Simulation summary

Formula  Symmetry  System  Functional  Remark  Result  observed
AuTa4  #69  (010) in-plane biaxial strain of -3%  PBEsol  without LO-TO splitting  highest-frequency Γ mode without LO–TO splitting 189 1/cm  -
Al4MoTi3  #12  -  PET-OMAD-S (machine-learned potential)  without LO-TO splitting  highest-frequency Γ mode without LO–TO splitting 356 1/cm  -
GaK4Br5  #79  -  r²SCAN  -  lowest Γ-point phonon frequency excluding acoustic modes (imaginary reported as negative) 38.80 1/cm; mean electronic dielectric constant ε_∞ 2.865; direction-averaged n(0) 1.693; signed birefringence (n_ε − n_ω) 0.013  -
purple plague (Al2Au)  #225  (111) biaxial strain, ε_∥ = -1.5%, ε_⊥ = 0  HSEsol+SOC  -  calculated E_g 0.00 eV  unstrained Al2Au (Fm-3m): band gap = 0 eV (a metal, no gap)